Computed values

Formula	Space group	Case	Theory	Strain-induced change in total energy [meV per atom]	Average in-plane stress (σxx + σyy)/2 (tensile > 0) [GPa]
Sn2GeSe3	P-3m1	-3% biaxial strain in the (10-10) plane	PBEsol	14.16	-2.656